Relaxed structures from a DFT study of these cases:
- an N dangling bond (backed by two Si) with S in place of the N near the interface of nitrided SiO2 on Si(110)
- an N dangling bond (backed by two Si) near the interface of nitrided SiO2 on Si(110)

They can include metastable forms and reference structures, such as a clean host or a free molecule. Learned potentials proposed many of the starting structures, and made any amorphous part.

A periodic cell (H3N7O68SSi155, charge -2), relaxed in r2SCAN:
234
Lattice="10.8886 0 0 0 11.5491 0 -0.726 -0.4287 31.4864" pbc="T T T"
Si 1.28 7.724 0.607
Si 2.421 5.592 0.713
Si 7.717 1.697 0.814
Si 2.823 9.446 0.911
Si 1.001 3.733 1.043
Si 8.051 5.5 1.025
Si 6.689 7.425 0.97
Si 6.524 11.261 0.963
Si 7.955 9.403 1.084
Si 1.256 11.261 1.096
Si 2.314 1.807 1.237
Si 6.593 3.686 1.209
Si 9.294 1.704 2.689
Si 3.762 5.627 2.745
Si 10.784 7.561 2.674
Si 9.39 5.656 2.902
Si 5.271 7.445 2.863
Si 3.952 9.391 2.926
Si 10.699 11.335 2.949
Si 5.193 11.352 2.894
Si 3.804 1.719 3.03
Si 5.105 3.687 2.976
Si 10.601 3.662 2.95
Si 9.341 9.417 2.951
Si 7.95 1.747 4.679
Si 2.471 5.599 4.722
Si 1.143 7.534 4.697
Si 1.137 3.657 4.812
Si 6.595 3.694 4.793
Si 7.97 5.62 4.793
Si 6.589 7.505 4.801
Si 2.51 9.43 4.784
Si 7.942 9.426 4.832
Si 6.607 11.376 4.774
Si 2.483 1.734 4.933
Si 1.146 11.36 4.865
Si 9.305 1.765 6.631
Si 3.865 5.618 6.642
Si 5.246 3.7 6.719
Si 10.669 3.684 6.715
Si 9.326 5.62 6.712
Si 5.224 7.532 6.705
Si 10.67 7.544 6.65
Si 3.884 9.471 6.696
Si 9.307 9.465 6.741
Si 5.252 11.387 6.714
Si 10.658 11.382 6.749
Si 3.902 1.771 6.782
Si 7.962 1.781 8.577
Si 1.166 3.713 8.609
Si 6.615 3.72 8.617
Si 2.512 5.637 8.57
Si 7.967 5.642 8.634
Si 1.16 7.57 8.57
Si 6.6 7.562 8.61
Si 2.516 9.493 8.611
Si 1.163 11.423 8.635
Si 6.611 11.409 8.633
Si 2.527 1.787 8.682
Si 7.959 9.479 8.661
Si -0.191 -0.117 10.549
Si 9.347 1.812 10.495
Si -0.189 3.73 10.52
Si 5.248 3.736 10.524
Si 3.888 5.662 10.478
Si 9.348 5.665 10.537
Si -0.186 7.588 10.515
Si 5.24 7.584 10.517
Si 3.89 9.512 10.515
Si 5.253 -0.124 10.567
Si 3.907 1.81 10.582
Si 9.346 9.513 10.555
Si 7.979 1.823 12.412
Si 1.184 3.746 12.418
Si 6.63 3.754 12.414
Si 2.534 5.679 12.4
Si 1.178 7.613 12.433
Si 6.623 7.621 12.412
Si 2.543 9.532 12.442
Si 1.184 -0.09 12.454
Si 6.629 -0.09 12.488
Si 2.551 1.817 12.504
Si 7.975 5.69 12.454
Si 7.991 9.53 12.487
Si 9.323 1.817 14.335
Si -0.242 3.758 14.278
Si 5.25 3.752 14.305
Si 3.947 5.702 14.275
Si 5.278 7.645 14.327
Si 3.942 9.583 14.337
Si -0.178 -0.078 14.364
Si 3.916 1.82 14.437
Si 9.34 5.706 14.373
Si -0.183 7.628 14.369
Si 9.362 9.562 14.41
Si 5.324 -0.077 14.466
Si 1.146 3.78 16.13
Si 2.526 5.668 16.121
Si 6.61 3.736 16.194
Si 1.307 7.657 16.193
Si 6.712 7.682 16.189
Si 2.586 9.613 16.238
Si 1.113 -0.091 16.321
Si 7.979 1.839 16.277
Si 2.448 1.855 16.307
Si 7.93 5.687 16.277
Si 8.1 9.566 16.405
Si 6.642 -0.114 16.466
Si 3.957 5.676 17.925
Si -0.142 3.829 18.05
Si 5.258 7.596 17.966
Si 5.248 3.745 18.081
Si 9.434 5.749 18.05
Si 0.01 7.544 18.101
Si 3.756 1.819 18.241
Si 9.35 1.926 18.173
Si 3.834 9.423 18.217
Si 5.113 -0.054 18.343
Si -0.242 -0.022 18.289
Si 9.5 9.425 18.352
O 0.951 4.04 19.291
O 6.331 4.028 19.337
H 8.493 1.996 19.394
O 3.218 5.86 19.394
O 6.023 7.443 19.421
O 2.758 8.956 19.404
O 0.713 0.286 19.602
O 9.064 5.971 19.68
N 0.652 7.123 19.725
O 8.639 9.066 19.732
O 5.639 0.454 19.89
N 3.158 1.445 19.915
Si 1.839 8.123 20.466
Si 1.643 1.103 20.627
Si 10.288 6.375 20.703
Si 4.612 1.322 20.848
Si 1.044 3.97 20.909
Si 5.981 4.072 20.922
Si 3.442 5.733 20.99
Si 5.939 7.17 21
O 4.939 2.878 21.164
O 0.881 2.403 21.265
N 5.186 5.598 21.317
Si 8.567 8.498 21.251
O 1.087 9.299 21.311
O 2.507 4.482 21.435
O 7.43 7.378 21.525
N -0.23 4.926 21.59
N 2.805 7.22 21.624
O 9.852 7.602 21.681
O 7.305 3.603 21.753
O 5.138 8.369 21.757
O 1.912 0.191 21.926
O 8.362 9.805 22.157
O 4.658 0.664 22.322
O 8.254 0.946 22.334
Si 1.679 10.256 22.462
Si 3.798 8.207 22.645
Si 7.794 2.453 22.815
O 3.099 9.631 22.919
Si 9.989 4.557 23.15
Si 8.079 11.052 23.115
O 9.166 3.145 23.376
O 8.936 5.706 23.59
Si 5.517 0.713 23.693
O 0.664 10.309 23.688
O 6.562 11.016 23.698
O 6.475 2.077 23.76
O 0.435 4.552 24.084
O 4.19 7.638 24.103
O 6.719 6.968 24.436
O 9.083 10.903 24.365
O 4.438 0.521 24.891
Si 8.099 6.229 24.875
Si -0.317 10.606 24.907
Si 5.301 7.198 25.181
Si 0.913 5.206 25.477
O 0.731 6.834 25.5
O 8.993 7.342 25.62
O 0.145 0.398 25.701
O 2.431 4.733 25.802
H 7.782 5.103 25.764
O 4.821 5.801 25.779
O -0.246 9.32 25.901
Si -0.451 7.738 26.201
Si 4.027 -0.008 26.372
O 5.442 8.21 26.428
O -0.182 4.665 26.543
Si 3.839 4.887 26.632
O 2.697 10.603 26.577
O 4.747 3.546 26.829
O 5.295 10.749 26.955
Si -0.303 0.711 27.229
O 3.766 1.266 27.311
O 9.106 0.044 27.357
Si 5.748 9.323 27.546
O -0.389 2.273 27.578
O 7.346 9.499 27.723
O -0.482 7.438 27.79
Si -0.103 3.825 27.91
Si 4.636 2.425 28.001
O 3.485 5.545 28.073
Si 1.976 10.469 28.06
O 0.791 0.009 28.194
O 1.431 8.993 28.403
Si 8.344 10.592 28.371
O 1.379 4.003 28.494
O 5.925 1.833 28.771
O 9.743 4.467 28.965
Si 0.529 7.779 29.012
O 4.981 8.976 28.951
O 3.767 3.187 29.097
Si 2.307 5.171 29.143
O 9.493 9.736 29.095
O 3.121 10.753 29.162
O 1.487 6.532 29.277
O 7.553 -0.048 29.439
O 8.205 2.578 29.603
Si 7.091 1.444 29.879
Si 4.07 9.794 30.054
Si 9.064 3.771 30.26
N -0.181 7.972 30.581
Si 9.665 9.331 30.645
Si 3.592 3.299 30.69
N 2.652 4.724 30.776
S 2.861 1.376 31.023
O 5.046 10.677 30.976
O 8.19 4.844 31.094
O 3.112 8.93 31.052
O -0.68 3.111 31.188
H 5.133 6.988 31.217
O 8.223 8.974 31.246
O 5.058 3.547 31.278
O -0.56 10.633 31.345

A periodic cell (H3N7O68SSi155, charge -1, net moment 1 μB), relaxed in r2SCAN:
234
Lattice="10.8886 0 0 0 11.5491 0 -0.726 -0.4287 31.4864" pbc="T T T"
Si 1.328 7.796 0.603
Si 2.48 5.669 0.705
Si 7.755 1.775 0.809
Si 2.871 9.515 0.907
Si 1.06 3.809 1.036
Si 8.114 5.584 1.017
Si 6.751 7.509 0.965
Si 6.567 11.335 0.953
Si 8.012 9.487 1.085
Si 1.315 11.339 1.078
Si 2.376 1.885 1.224
Si 6.653 3.775 1.206
Si 9.345 1.783 2.675
Si 3.821 5.713 2.744
Si -0.046 7.645 2.673
Si 10.655 3.743 2.939
Si 9.45 5.74 2.901
Si 5.326 7.534 2.85
Si 4.004 9.481 2.923
Si 5.245 11.443 2.889
Si 10.761 11.423 2.934
Si 3.857 1.809 3.027
Si 5.162 3.773 2.969
Si 9.402 9.504 2.95
Si 8.003 1.817 4.661
Si 2.52 5.675 4.714
Si 1.192 7.609 4.701
Si 1.181 3.733 4.812
Si 6.644 3.759 4.792
Si 8.014 5.688 4.782
Si 6.633 7.572 4.798
Si 2.558 9.509 4.779
Si 7.986 9.5 4.821
Si 6.651 11.45 4.772
Si 2.531 1.813 4.925
Si 1.196 11.438 4.86
Si 9.337 1.815 6.634
Si 3.896 5.653 6.645
Si 10.702 7.589 6.641
Si 5.279 3.736 6.71
Si 10.696 3.734 6.708
Si 9.351 5.665 6.711
Si 5.253 7.575 6.693
Si 3.911 9.511 6.7
Si 9.333 9.504 6.74
Si 5.278 11.429 6.705
Si 10.686 11.427 6.733
Si 3.927 1.811 6.789
Si 7.972 1.796 8.571
Si 1.172 3.719 8.616
Si 6.623 3.73 8.625
Si 2.525 5.644 8.564
Si 7.979 5.651 8.624
Si 1.169 7.576 8.576
Si 6.61 7.569 8.614
Si 2.524 9.499 8.6
Si 7.965 9.49 8.649
Si 1.165 11.423 8.642
Si 6.617 11.421 8.64
Si 2.53 1.792 8.674
Si -0.209 -0.141 10.544
Si 9.327 1.784 10.503
Si -0.203 3.706 10.515
Si 5.234 3.712 10.518
Si 3.873 5.638 10.492
Si 9.334 5.64 10.548
Si -0.2 7.564 10.511
Si 5.225 7.562 10.508
Si 3.873 9.49 10.524
Si 5.234 -0.142 10.56
Si 3.883 1.786 10.591
Si 9.325 9.486 10.567
Si 7.942 1.763 12.41
Si 1.15 3.694 12.431
Si 6.596 3.695 12.423
Si 2.503 5.628 12.402
Si 1.145 7.558 12.444
Si 6.588 7.559 12.418
Si 2.509 9.482 12.441
Si 1.146 -0.147 12.464
Si 6.587 -0.15 12.496
Si 2.512 1.762 12.504
Si 7.943 5.632 12.453
Si 7.95 9.474 12.486
Si 9.269 1.739 14.345
Si -0.293 3.676 14.281
Si 5.202 3.669 14.306
Si 3.896 5.618 14.29
Si 5.229 7.566 14.323
Si 3.889 9.501 14.345
Si -0.233 -0.16 14.366
Si 3.857 1.741 14.449
Si 9.291 5.625 14.385
Si -0.231 7.551 14.37
Si 9.307 9.478 14.416
Si 5.267 -0.158 14.469
Si 1.079 3.691 16.142
Si 2.462 5.577 16.13
Si 6.553 3.652 16.198
Si 1.246 7.569 16.203
Si 6.655 7.597 16.188
Si 2.531 9.522 16.245
Si 1.058 -0.179 16.327
Si 2.387 1.77 16.314
Si 7.922 1.754 16.283
Si 7.874 5.603 16.284
Si 8.041 9.482 16.411
Si 6.584 -0.199 16.475
Si 3.897 5.598 17.933
Si 5.207 7.513 17.966
Si 5.195 3.672 18.084
Si -0.205 3.755 18.065
Si 9.372 5.675 18.069
Si -0.05 7.469 18.114
Si 3.706 1.746 18.245
Si 9.29 1.845 18.183
Si 3.784 9.344 18.228
Si -0.291 -0.094 18.296
Si 5.058 -0.129 18.35
Si 9.446 9.356 18.366
O 0.9 3.979 19.29
O 6.289 3.967 19.323
H 8.427 1.9 19.399
O 3.169 5.803 19.401
O 6.014 7.35 19.394
O 2.702 8.882 19.403
O 0.678 0.228 19.591
O 9.008 5.909 19.695
N 0.599 7.061 19.732
O 8.59 9.018 19.747
O 5.591 0.384 19.887
N 3.118 1.391 19.918
Si 1.788 8.058 20.479
Si 1.6 1.05 20.624
Si 10.236 6.319 20.714
Si 4.576 1.265 20.851
Si 1.002 3.916 20.912
Si 5.953 4.019 20.914
Si 3.402 5.675 20.998
Si 5.905 7.114 20.981
O 4.914 2.821 21.153
O 0.833 2.346 21.259
N 5.15 5.544 21.308
Si 8.524 8.457 21.272
O 1.041 9.243 21.315
O 2.469 4.418 21.432
O 7.382 7.342 21.534
N -0.266 4.877 21.596
N 2.762 7.16 21.635
O 7.289 3.564 21.734
O 9.806 7.551 21.687
O 5.082 8.326 21.687
O 1.874 0.14 21.919
O 8.341 9.769 22.177
O 4.635 0.619 22.327
O 8.241 0.918 22.332
Si 1.643 10.206 22.459
Si 3.773 8.169 22.624
Si 7.782 2.427 22.809
O 3.071 9.59 22.895
Si 8.066 11.029 23.125
Si 9.974 4.532 23.169
O 9.146 3.122 23.386
O 8.927 5.684 23.61
Si 5.504 0.697 23.692
O 6.457 2.06 23.747
O 0.642 10.271 23.693
O 6.548 10.998 23.708
O 0.432 4.55 24.085
O 4.212 7.64 24.081
O 6.744 7.003 24.44
O 9.075 10.899 24.372
O 4.429 0.539 24.895
Si 8.104 6.236 24.893
Si -0.323 10.608 24.913
Si 5.323 7.235 25.174
Si 0.933 5.231 25.46
O 0.748 6.859 25.483
O 9.013 7.34 25.632
O 0.156 0.407 25.688
O 2.456 4.765 25.776
H 7.765 5.125 25.792
O 4.851 5.843 25.785
O -0.249 9.338 25.925
Si -0.435 7.75 26.204
Si 4.046 0.03 26.386
O 5.455 8.265 26.409
O -0.146 4.701 26.545
Si 3.858 4.924 26.616
O 2.723 10.637 26.595
O 4.766 3.583 26.816
O 5.325 10.802 26.964
Si -0.281 0.742 27.215
O 9.122 0.09 27.35
O 3.795 1.306 27.329
Si 5.773 9.367 27.536
O -0.356 2.306 27.563
O 7.371 9.538 27.73
O -0.45 7.458 27.796
Si -0.066 3.856 27.904
Si 4.672 2.472 27.995
O 3.494 5.588 28.053
Si 1.996 10.508 28.071
O 0.807 0.045 28.191
O 1.462 9.028 28.412
Si 8.37 10.636 28.366
O 1.412 4.027 28.504
O 5.97 1.891 28.766
O 5.004 9.024 28.945
O 9.782 4.514 28.953
Si 0.558 7.814 29.012
O 3.824 3.249 29.1
Si 2.333 5.209 29.135
O 9.528 9.785 29.087
O 3.134 10.803 29.183
O 1.507 6.564 29.294
O 7.593 0.001 29.444
O 8.255 2.631 29.617
Si 7.136 1.498 29.867
Si 4.108 9.847 30.05
Si 9.11 3.835 30.255
N -0.14 8.033 30.586
Si 9.717 9.401 30.637
Si 3.662 3.377 30.69
N 2.7 4.784 30.773
O 5.093 10.73 30.97
S 2.97 1.443 31.051
O 8.242 4.918 31.086
O 3.167 8.98 31.064
O -0.629 3.193 31.191
H 5.198 7.083 31.21
O 5.125 3.652 31.276
O 8.276 9.059 31.252
O -0.501 10.707 31.331

A periodic cell (H3N7O68SSi155), relaxed in r2SCAN:
234
Lattice="10.8886 0 0 0 11.5491 0 -0.726 -0.4287 31.4864" pbc="T T T"
Si 1.302 7.766 0.585
Si 2.452 5.639 0.692
Si 7.729 1.746 0.796
Si 2.844 9.486 0.89
Si 6.542 11.306 0.941
Si 1.032 3.78 1.017
Si 8.084 5.556 1.008
Si 6.718 7.477 0.953
Si 7.981 9.454 1.071
Si 1.285 11.308 1.062
Si 2.347 1.855 1.207
Si 6.625 3.744 1.191
Si 9.316 1.749 2.661
Si 3.788 5.679 2.734
Si 10.816 7.614 2.661
Si 5.293 7.501 2.84
Si 10.63 3.709 2.925
Si 9.424 5.707 2.889
Si 3.972 9.448 2.91
Si 9.374 9.469 2.936
Si 5.213 11.411 2.876
Si 10.732 11.39 2.922
Si 3.822 1.774 3.016
Si 5.129 3.739 2.953
Si 7.978 1.787 4.651
Si 2.492 5.646 4.708
Si 1.163 7.579 4.69
Si 1.154 3.7 4.8
Si 6.616 3.729 4.774
Si 7.989 5.661 4.772
Si 6.605 7.543 4.785
Si 2.53 9.479 4.77
Si 7.96 9.471 4.809
Si 1.166 11.407 4.849
Si 6.623 11.42 4.757
Si 2.504 1.782 4.918
Si 9.314 1.793 6.624
Si 3.874 5.633 6.635
Si 10.681 7.57 6.637
Si 5.262 3.722 6.701
Si 10.677 3.714 6.701
Si 9.329 5.642 6.701
Si 5.233 7.557 6.686
Si 3.889 9.491 6.688
Si 9.309 9.483 6.729
Si 5.26 11.411 6.697
Si 10.664 11.408 6.727
Si 3.909 1.79 6.776
Si 7.959 1.789 8.57
Si 1.158 3.71 8.607
Si 6.608 3.72 8.617
Si 2.512 5.638 8.563
Si 7.966 5.646 8.623
Si 1.154 7.566 8.57
Si 6.594 7.559 8.608
Si 2.512 9.494 8.598
Si 7.953 9.483 8.647
Si 1.152 11.416 8.633
Si 6.603 11.411 8.632
Si 2.521 1.788 8.669
Si -0.21 -0.135 10.545
Si 9.322 1.787 10.499
Si -0.206 3.712 10.516
Si 5.231 3.718 10.521
Si 3.865 5.64 10.49
Si 9.327 5.643 10.544
Si -0.202 7.57 10.514
Si 5.222 7.567 10.511
Si 3.866 9.491 10.521
Si 5.232 -0.138 10.561
Si 3.879 1.788 10.585
Si 9.32 9.489 10.562
Si 7.946 1.779 12.415
Si 1.15 3.706 12.431
Si 6.598 3.709 12.425
Si 2.503 5.644 12.408
Si 1.146 7.572 12.446
Si 6.589 7.575 12.42
Si 2.512 9.498 12.445
Si 1.149 -0.133 12.463
Si 6.591 -0.136 12.494
Si 2.517 1.779 12.507
Si 7.945 5.65 12.458
Si 7.955 9.491 12.488
Si 9.276 1.76 14.348
Si -0.286 3.7 14.287
Si 5.209 3.693 14.314
Si 3.902 5.641 14.294
Si 5.237 7.59 14.331
Si 3.898 9.525 14.348
Si -0.223 -0.136 14.37
Si 9.297 5.647 14.389
Si -0.221 7.574 14.378
Si 9.317 9.501 14.417
Si 5.278 -0.134 14.471
Si 3.865 1.762 14.45
Si 1.09 3.716 16.145
Si 2.473 5.603 16.134
Si 6.562 3.676 16.204
Si 1.258 7.594 16.208
Si 6.666 7.622 16.195
Si 2.542 9.549 16.249
Si 1.067 -0.155 16.331
Si 2.397 1.795 16.319
Si 7.931 1.779 16.288
Si 7.883 5.628 16.288
Si 8.053 9.507 16.415
Si 6.596 -0.176 16.477
Si 3.909 5.617 17.938
Si 5.216 7.535 17.974
Si 5.204 3.691 18.092
Si -0.195 3.775 18.069
Si 9.383 5.695 18.071
Si -0.039 7.489 18.119
Si 9.3 1.866 18.189
Si 3.793 9.364 18.233
Si -0.285 -0.075 18.304
Si 3.712 1.765 18.252
Si 5.066 -0.108 18.355
Si 9.455 9.373 18.372
O 0.911 3.994 19.289
O 6.298 3.982 19.327
H 8.433 1.927 19.401
O 3.176 5.817 19.398
O 6.018 7.37 19.4
O 2.705 8.898 19.396
O 0.687 0.242 19.592
O 9.016 5.928 19.69
N 0.607 7.076 19.73
O 8.596 9.028 19.745
O 5.601 0.406 19.884
N 3.124 1.401 19.917
Si 1.795 8.075 20.48
Si 1.607 1.062 20.63
Si 10.243 6.332 20.717
Si 4.582 1.28 20.854
Si 1.007 3.929 20.914
Si 5.957 4.032 20.921
Si 3.407 5.689 20.999
Si 5.91 7.127 20.989
O 4.911 2.837 21.148
O 0.839 2.36 21.256
N 5.154 5.557 21.307
Si 8.529 8.468 21.273
O 1.048 9.261 21.31
O 2.474 4.433 21.43
O 7.391 7.348 21.532
N -0.264 4.887 21.591
N 2.767 7.174 21.629
O 7.287 3.569 21.739
O 9.815 7.567 21.686
O 5.088 8.338 21.697
O 1.881 0.151 21.922
O 8.338 9.78 22.171
O 4.638 0.627 22.323
O 8.237 0.922 22.335
Si 1.647 10.217 22.463
Si 3.774 8.177 22.629
Si 7.778 2.43 22.816
O 3.073 9.598 22.901
Si 8.062 11.033 23.128
Si 9.971 4.534 23.166
O 9.145 3.125 23.384
O 8.927 5.689 23.601
Si 5.5 0.697 23.695
O 0.639 10.278 23.691
O 6.544 10.999 23.709
O 6.452 2.062 23.751
O 0.432 4.544 24.077
O 4.2 7.625 24.078
O 6.732 6.987 24.433
O 9.07 10.893 24.374
O 4.417 0.528 24.889
Si 8.098 6.231 24.886
Si -0.328 10.603 24.913
Si 5.312 7.217 25.17
Si 0.924 5.221 25.456
O 0.739 6.848 25.478
O 9.002 7.341 25.624
O 0.147 0.402 25.691
O 2.444 4.752 25.781
H 7.767 5.115 25.782
O 4.841 5.826 25.784
O -0.25 9.33 25.922
Si -0.443 7.741 26.195
Si 4.026 0.012 26.375
O 5.44 8.248 26.403
O -0.162 4.688 26.535
Si 3.848 4.909 26.616
O 2.702 10.619 26.589
O 4.754 3.567 26.818
O 5.303 10.786 26.96
Si -0.298 0.732 27.215
O 9.106 0.076 27.347
O 3.768 1.288 27.317
Si 5.753 9.35 27.527
O -0.38 2.295 27.568
O 7.35 9.523 27.722
O -0.457 7.438 27.786
Si -0.09 3.846 27.895
Si 4.645 2.449 27.988
O 3.483 5.568 28.057
Si 1.976 10.496 28.065
O 0.788 0.033 28.194
O 1.445 9.017 28.418
Si 8.351 10.617 28.355
O 1.384 4.021 28.505
O 5.937 1.861 28.768
O 9.754 4.503 28.945
O 4.982 9.001 28.936
Si 0.544 7.796 29.003
O 3.788 3.217 29.093
Si 2.316 5.194 29.13
O 9.505 9.76 29.077
O 3.114 10.789 29.18
O 1.5 6.555 29.305
O 7.578 -0.021 29.441
O 8.221 2.615 29.608
Si 7.112 1.474 29.853
Si 4.086 9.824 30.035
Si 9.081 3.817 30.239
N -0.167 8.007 30.578
Si 9.685 9.37 30.624
Si 3.644 3.354 30.681
N 2.679 4.758 30.771
O 5.073 10.7 30.962
S 2.989 1.411 31.077
O 8.215 4.896 31.083
O 3.147 8.958 31.057
O -0.662 3.168 31.18
H 5.163 7.047 31.201
O 8.245 9.021 31.242
O 5.112 3.635 31.258
O -0.542 10.675 31.331

A periodic cell (H3N7O68SSi155), relaxed in HSE06:
234
Lattice="10.8886 0 0 0 11.5491 0 -0.726 -0.4287 31.4864" pbc="T T T"
Si 1.313 7.775 0.599
Si 2.46 5.647 0.714
Si 7.713 1.753 0.812
Si 2.849 9.497 0.909
Si 1.036 3.796 1.028
Si 8.087 5.564 1.019
Si 6.728 7.489 0.978
Si 6.541 11.305 0.961
Si 7.992 9.461 1.102
Si 1.291 11.317 1.077
Si 2.347 1.867 1.228
Si 6.617 3.76 1.189
Si 9.31 1.756 2.668
Si 3.795 5.688 2.749
Si 10.823 7.62 2.673
Si 10.631 3.71 2.936
Si 9.431 5.712 2.897
Si 5.299 7.509 2.857
Si 3.977 9.453 2.928
Si 5.208 11.42 2.891
Si 10.735 11.403 2.933
Si 3.814 1.783 3.04
Si 5.126 3.744 2.958
Si 9.385 9.477 2.961
Si 7.979 1.794 4.658
Si 2.494 5.652 4.717
Si 1.166 7.584 4.7
Si 1.156 3.706 4.809
Si 6.617 3.736 4.775
Si 7.994 5.665 4.777
Si 6.612 7.549 4.797
Si 2.53 9.486 4.78
Si 7.962 9.479 4.823
Si 6.625 11.428 4.766
Si 2.505 1.788 4.942
Si 1.168 11.416 4.859
Si 9.316 1.799 6.628
Si 3.878 5.638 6.64
Si 10.681 7.576 6.642
Si 5.266 3.729 6.703
Si 10.678 3.72 6.707
Si 9.331 5.647 6.705
Si 5.236 7.563 6.693
Si 3.893 9.497 6.693
Si 9.312 9.489 6.738
Si 5.263 11.417 6.703
Si 10.665 11.414 6.734
Si 3.915 1.797 6.79
Si 7.962 1.795 8.57
Si 1.162 3.716 8.609
Si 6.613 3.727 8.617
Si 2.514 5.644 8.563
Si 7.969 5.652 8.624
Si 1.158 7.572 8.571
Si 6.597 7.565 8.611
Si 2.515 9.499 8.599
Si 1.157 11.422 8.634
Si 6.606 11.417 8.635
Si 2.524 1.794 8.676
Si 7.956 9.488 8.652
Si -0.206 -0.13 10.543
Si 9.326 1.793 10.494
Si -0.202 3.718 10.515
Si 5.234 3.724 10.518
Si 3.868 5.646 10.487
Si 9.332 5.648 10.542
Si -0.198 7.575 10.512
Si 5.224 7.572 10.511
Si 3.87 9.496 10.52
Si 5.235 -0.133 10.56
Si 3.883 1.794 10.587
Si 9.325 9.494 10.562
Si 7.949 1.785 12.405
Si 1.155 3.711 12.428
Si 6.604 3.714 12.418
Si 2.506 5.649 12.403
Si 1.15 7.577 12.442
Si 6.595 7.579 12.416
Si 2.515 9.503 12.44
Si 1.155 -0.127 12.458
Si 6.596 -0.131 12.488
Si 2.521 1.785 12.504
Si 7.949 5.655 12.452
Si 7.959 9.496 12.483
Si 9.28 1.764 14.334
Si -0.281 3.704 14.28
Si 5.215 3.699 14.305
Si 3.909 5.646 14.283
Si 5.243 7.595 14.323
Si 3.904 9.529 14.338
Si -0.22 -0.131 14.36
Si 3.873 1.767 14.441
Si 9.302 5.651 14.381
Si -0.219 7.579 14.37
Si 9.321 9.506 14.408
Si 5.283 -0.131 14.461
Si 1.099 3.718 16.134
Si 2.478 5.607 16.12
Si 6.569 3.68 16.193
Si 1.264 7.597 16.195
Si 6.673 7.626 16.184
Si 2.542 9.553 16.233
Si 1.073 -0.149 16.317
Si 2.404 1.797 16.303
Si 7.932 1.781 16.268
Si 7.889 5.632 16.277
Si 8.057 9.511 16.402
Si 6.598 -0.173 16.465
Si 3.914 5.617 17.922
Si 5.214 7.537 17.956
Si 5.206 3.687 18.077
Si -0.191 3.776 18.052
Si 9.4 5.702 18.053
Si -0.028 7.496 18.11
Si 3.717 1.762 18.238
Si 9.305 1.868 18.16
Si 3.791 9.365 18.214
Si -0.278 -0.067 18.286
Si 5.063 -0.109 18.338
Si 9.463 9.378 18.353
O 0.892 3.991 19.288
O 6.295 3.977 19.31
H 8.441 1.926 19.372
O 3.183 5.816 19.381
O 6 7.382 19.387
O 2.711 8.898 19.38
O 0.68 0.262 19.578
O 9.038 5.922 19.672
N 0.616 7.083 19.72
O 8.604 9.036 19.722
O 5.594 0.397 19.867
N 3.127 1.395 19.897
Si 1.809 8.076 20.469
Si 1.611 1.064 20.617
Si 10.253 6.337 20.703
Si 4.582 1.276 20.837
Si 1.009 3.934 20.908
Si 5.954 4.026 20.901
Si 3.415 5.691 20.979
Si 5.91 7.126 20.972
O 4.906 2.835 21.119
Si 8.529 8.474 21.247
O 0.859 2.364 21.253
N 5.159 5.554 21.284
O 1.066 9.255 21.308
O 2.475 4.443 21.413
O 7.394 7.353 21.5
N -0.256 4.897 21.591
N 2.785 7.176 21.613
O 7.277 3.558 21.724
O 9.812 7.573 21.661
O 5.1 8.33 21.698
O 1.891 0.143 21.899
O 8.332 9.787 22.139
O 4.651 0.637 22.311
O 8.245 0.927 22.326
Si 1.663 10.215 22.455
Si 3.787 8.172 22.625
Si 7.779 2.431 22.804
O 3.084 9.591 22.894
Si 8.069 11.035 23.105
Si 9.976 4.54 23.163
O 9.14 3.136 23.365
O 8.94 5.692 23.616
Si 5.511 0.699 23.683
O 6.461 2.062 23.744
O 0.664 10.289 23.687
O 6.556 11.006 23.691
O 0.434 4.533 24.077
O 4.218 7.628 24.076
O 9.084 10.878 24.342
O 6.735 6.959 24.465
O 4.433 0.521 24.879
Si 8.103 6.204 24.908
Si -0.323 10.589 24.899
Si 5.311 7.209 25.182
Si 0.92 5.197 25.463
O 0.736 6.822 25.49
O 0.135 0.38 25.695
O 9.001 7.3 25.67
O 2.434 4.728 25.803
H 7.774 5.07 25.78
O 4.806 5.832 25.797
O -0.254 9.302 25.886
Si -0.438 7.723 26.202
Si 4.046 0.013 26.369
O 5.447 8.237 26.416
O -0.171 4.658 26.53
Si 3.834 4.905 26.637
O 2.719 10.634 26.607
O 4.763 3.585 26.857
O 5.314 10.771 26.946
Si -0.302 0.717 27.218
O 3.81 1.291 27.307
O 9.108 0.055 27.359
Si 5.749 9.344 27.536
O -0.383 2.279 27.574
O -0.427 7.453 27.798
O 7.34 9.521 27.756
Si -0.108 3.833 27.899
Si 4.651 2.454 28.011
O 3.467 5.553 28.079
Si 1.992 10.511 28.08
O 0.793 0.033 28.194
O 1.464 9.032 28.437
Si 8.346 10.616 28.377
O 1.353 4.033 28.527
O 5.94 1.885 28.802
O 9.726 4.492 28.933
O 4.96 9.009 28.936
Si 0.564 7.812 29.02
O 3.75 3.179 29.112
O 9.493 9.759 29.105
Si 2.298 5.191 29.15
O 3.118 10.815 29.203
O 1.512 6.567 29.334
O 7.58 -0.006 29.45
O 8.224 2.616 29.652
Si 7.114 1.48 29.878
Si 4.083 9.834 30.048
Si 9.077 3.833 30.252
N -0.152 8.016 30.594
Si 9.694 9.372 30.648
Si 3.655 3.362 30.699
N 2.666 4.746 30.787
O 5.09 10.678 30.977
O 8.214 4.912 31.093
O 3.142 8.979 31.073
S 3.106 1.412 31.205
O -0.651 3.211 31.189
H 5.178 7.069 31.224
O 5.125 3.682 31.251
O 8.266 9.021 31.284
O -0.529 10.677 31.346
